Q: What does rev-vdW-DF2 give for the surface reaction AlH2(CH3CH(CH3)O)(ads) → AlH2(ads) + CH3CH(CH3)O(ads) on Al3Ti(110) with Al termination (remark: this method puts whole depositions too far uphill)?
A: The ΔE_rxn (species adsorbed separately) is 0.41 eV.

Q: What does r2SCAN+rVV10//rev-vdW-DF2 give for the elementary step c-(CH(O)CHCHCHCHCH)* → C6H6* + O* over Ir(111) (remark: not checked against measurements)?
A: The ΔE_rxn (species adsorbed separately) is -0.53 eV.

Q: What does r2SCAN+rVV10 give for the reaction ethanedithiol → S* + C2H4* + S* + H* + H* (in which further bonds part too; ethanedithiol = 1,2-ethanedithiol) on clean W(110) (1.13 nm² supercell) (remark: not checked against measurements; other bonds change too)?
A: The ΔE, separated reactants → adsorbed products, annealed surface is -9.60 eV.

Task: estimate the optB88-vdW//rev-vdW-DF2 result for CH2OH* dissociation into HCHO* and H* on the Si-terminated C49-TiSi2(021) surface (a < c < b) (remark: not checked against measurements; the surface itself rearranges).
Answer: ΔE_rxn (species adsorbed separately) -0.53 eV

Task: estimate the rev-vdW-DF2//r2SCAN+rVV10 result for the reaction HfCp(NMe2)3 → C11H22HfN3* + H* (by C-H scission; HfCp(NMe2)3 = (cyclopentadienyl)tris(dimethylamido)hafnium) on clean Mo(110) (1.12 nm² supercell) (remark: not checked against measurements).
Answer: reaction energy from the separated reactants to the adsorbed products -3.57 eV

Task: estimate the HSE06-D3(BJ)//r2SCAN+rVV10 result for the reaction O-H* + SiH2(NEt2)2 → O-SiH2(NEt2)* + HNEt2 (SiH2(NEt2)2 = bis(diethylamino)silane) at a full inhibitor layer of (dimethylamino)trimethylsilane (bound by SiMe3(NMe2) + H* → SiC3H9* + C2H7N; 0.7 per nm²) on methylated a-SiO2 (SiOCH model) with 2.8 Si-CH3 and 1.4 OH per nm² (1.45 nm² supercell) (remark: not checked against measurements; one patch of a glass that a learned potential made; the slab may have a lower form).
Answer: overall reaction energy, separated reactants to separated products -0.43 eV

Q: What does r2SCAN+rVV10//rev-vdW-DF2 give for the reaction cyclo[CH2CH2CH2CHCH]* → cyclo[CH2CH2CHCHCH]* + H* on N-terminated ε-TaN(10-11) (remark: not checked against measurements)?
A: The ΔE_rxn (species adsorbed separately) is -0.61 eV.

Task: estimate the r2SCAN+rVV10 result for the reaction C=C + HF → C(F)-CH of one molecule with one C=C bond in a-C:H with 36 at.% H (modeled as C96H54) (on average for 3 bonds taken as representative) (remark: this method missed its lab check on reaction energies; the glass is a bond-switching model).
Answer: net reaction energy E_rxn (reference: molecule in vacuum and empty glass matrix, negative values favorable) 0.10 eV

Task: estimate the optB88-vdW//rev-vdW-DF2 result for the decomposition of surface-bound OC(O)C(O)O to 2 surface-bound CO2 fragments on the Cu(111) facet (remark: not checked against measurements).
Answer: ΔE_rxn (species adsorbed separately) -0.90 eV

Task: estimate the RPBE//rev-vdW-DF2 result for the reaction CCCCC* → CCC* + C2* on Si-terminated tetragonal WSi2(112) (remark: not checked against measurements; the surface itself rearranges).
Answer: ΔE_rxn (species adsorbed separately) 0.64 eV

Task: estimate the RPBE//r2SCAN+rVV10 result for the reaction SiH2* → SiH* + H* (decomposition of an adsorbed fragment; the group's H moves to a surface Si atom that is two bonds from its site) bridging the two atoms of one dimer (Si and Si) on otherwise clean silicon(001)-2×1, strained by −3.0% in-plane (2.22 nm² surface cell) (remark: not checked against measurements; the path was followed in a higher electronic state).
Answer: reaction energy 0.27 eV

Task: estimate the rev-vdW-DF2//r2SCAN+rVV10 result for the reaction Mo(NtBu)2(NMe2)2 → MoC12H30N4* (in which the surface's N-Si bond parts; Mo(NtBu)2(NMe2)2 = bis(tert-butylimido)bis(dimethylamido)molybdenum) on NH2/NH-terminated amorphous Si3N4 (4.3 NH2/nm², 4.3 NH/nm²) (2.33 nm² supercell) (remark: not checked against measurements; its edge-sharing tetrahedra may be unusually reactive; one patch of a glass that a learned potential made; other bonds change too; the slab has a lower form).
Answer: ΔE, separated reactants → adsorbed products, annealed surface -1.55 eV

Q: What does rev-vdW-DF2 give for the surface step SiH2OC(CH3)(CHC(CH3)(O))* → SiHOC(CH3)(CHC(CH3)(O))* + H* on the Ru(0001) surface (remark: not checked against measurements)?
A: The ΔE_rxn (species adsorbed separately) is -0.09 eV.

Task: estimate the r2SCAN+rVV10 result for the reaction H2O(g) → OH* + H* (dissociative adsorption; OH goes to the Ga atom and H to the N atom) at two top atoms that surface each other across a trough (bare Ga and bare N) on clean GaN(10-10) surface (1.32 nm² surface cell) (remark: not checked against measurements).
Answer: energy change on going from the separated reactants to the product -2.14 eV

Task: estimate the r2SCAN+rVV10//rev-vdW-DF2 result for the elementary step COOH* → CO2* + H* on Si-terminated MoSi2(10-11) (hexagonal phase) (remark: not checked against measurements; the surface itself rearranges).
Answer: ΔE_rxn (species adsorbed separately) -0.23 eV

Task: estimate the RPBE//rev-vdW-DF2 result for SiH3CH3(ads) → SiH2CH3(ads) + H(ads) on Si-terminated IrSi(011) (axes b < a < c) (remark: not checked against measurements).
Answer: ΔE_rxn (species adsorbed separately) -1.27 eV